{"formula": "NbSi2", "case": "(0001) film, about 9 Å thick, with Ti for the outermost Nb", "xc": "GGA-PBEsol", "mean nearest-neighbour (NN) spacing [Å]": 2.562, "thickness d from the bottommost to the topmost atom [Å]": 6.587, "nearest-neighbour distance from a substitution site to the rest of the slab [Å]": 2.560}
{"formula": "HgSbTe₂", "sg": "P6̄m2", "case": "(112̄0) surface plane, d_slab = 5.2 Å", "xc": "GGA-PBE", "mean nearest-neighbour (NN) spacing [Å]": 2.787, "geometric slab thickness excluding atomic radii [Å]": 3.174, "minimum distance between any two atoms [Å]": 2.754}
{"formula": "PtCu₃", "sg": "Pm3̄m", "case": "(111) surface plane, d_slab = 6.5 Å", "xc": "GGA-PBE", "mean nearest-neighbour (NN) spacing [Å]": 2.600, "geometric slab thickness excluding atomic radii [Å]": 4.272, "minimum distance between any two atoms [Å]": 2.592}
{"formula": "rock-salt HfN", "sg": "Fm3̄m", "case": "(001) surface plane, d_slab = 6.7 Å", "xc": "GGA-PBEsol", "mean nearest-neighbour (NN) spacing [Å]": 2.185, "geometric slab thickness excluding atomic radii [Å]": 4.665, "minimum distance between any two atoms [Å]": 2.119}
{"formula": "HfRh₃", "sg": "Pm3̄m", "case": "(111) surface plane, d_slab = 4.5 Å", "xc": "r²SCAN", "mean nearest-neighbour (NN) spacing [Å]": 2.635, "geometric slab thickness excluding atomic radii [Å]": 2.126, "minimum distance between any two atoms [Å]": 2.635}
{"formula": "NbRu₃Al₂", "sg": "Cmmm", "case": "(010) surface plane, d_slab = 12.7 Å", "xc": "GGA-PBEsol", "mean nearest-neighbour (NN) spacing [Å]": 2.597, "geometric slab thickness excluding atomic radii [Å]": 10.63, "minimum distance between any two atoms [Å]": 2.572}
{"formula": "Zr₂TiN₃", "sg": "I4/mmm", "case": "(001) surface plane, d_slab = 20.3 Å", "xc": "GGA-PBE", "mean nearest-neighbour (NN) spacing [Å]": 2.179, "geometric slab thickness excluding atomic radii [Å]": 18.02, "minimum distance between any two atoms [Å]": 2.075}
{"formula": "chalcopyrite CdGeP₂", "sg": "I4̄2d", "case": "(110) surface plane, d_slab = 8.1 Å", "xc": "r²SCAN", "mean nearest-neighbour (NN) spacing [Å]": 2.352, "geometric slab thickness excluding atomic radii [Å]": 7.033, "minimum distance between any two atoms [Å]": 2.211}